Ti3Cu2 (I4/mmm), (110) surface, 8.7 Å film; PBEsol; N(E) within ~0.2 eV of E_F: 1.019 states/eV per atom
SrPd2Zn (C2/m); r²SCAN+SOC; N(E) within ~0.4 eV of E_F: 0.327 states/eV per atom
Zn4O3S (I-42m); HSE06; calculated width of the largest electronic gap close to E_F: 2.343 eV; calculated HOMO-LUMO gap: 2.343 eV
Mg2LaSnGe(100) (I4mm), d_slab = 6.6 Å; PBEsol; work function Φ: 3.76 eV
In2Ga2AlN5(100) (C2), d_slab = 14.8 Å; MS1 (remark: doubtful: the gap is so narrow that the bands may be crossed or inverted); calculated E_g (direct): 0.212 eV
Ga2GeS (I-42d); PBEsol; G_H: 33.65 GPa; E_Hill: 85.92 GPa; stiffness matrix element C11: 92.20 GPa; stiffness matrix element C12: 52.41 GPa; stiffness matrix element C13: 47.81 GPa
SrGeTeO6(11-20) (P312), d_slab = 7.6 Å; LDA; ionization energy: 6.97 eV
Sr2AuCu (P21/m); PBEsol (remark: without LO-TO splitting); highest optical phonon frequency at Γ: 142 cm^-1
MnAl (Pm-3m), Bi_Mn, 1 out of 16; PBEsol; ΔE_sub: 3.74 eV
Ti2Te (I4/mmm), H_i^{0}, 27-atom simulation cell, Ti-rich chemical potentials; OFR2 (remark: doubtful: it includes the strain energy of another functional's geometry); defect formation enthalpy ΔH_f: -0.32 eV
MnFe11Pt2Pd2 (Amm2); optPBE-vdW; N(E) within ~0.4 eV of E_F: 1.226 states/eV per atom; spin polarization P close to the Fermi level: -28.01 %; largest on-site spin moment: 3.194 μB
Cs3BAs2(110) (C2/c), d_slab = 20.2 Å; PET-MAD-S 1.6 (machine-learned potential); specific surface energy: 0.20 J/m2